Computed values

Task: estimate the PBEsol at r2SCAN's lattice result for an O-site vacancy adjacent to H at an interstitial site in A-lanthanum(III) oxide (charge +1, at a 6-fold site of O, D3d symmetry, local vibrational mode: the highest of 2) (remark: the H fills the vacancy).
Answer: ω_harm (70-site cell, 1 k-point) 725 cm⁻¹

Q: What does RPBE at r2SCAN's lattice give for N on Se's site next to a vacancy of Se in zinc-blende ZnSe [F-43m] (charge -1, Cs symmetry, local vibrational mode: the highest of 4, mainly a stretch of Zn-N) (remark: the structure may be metastable in r2SCAN)?
A: The ω_harm (64-site cell, 1 k-point) is 580 cm⁻¹.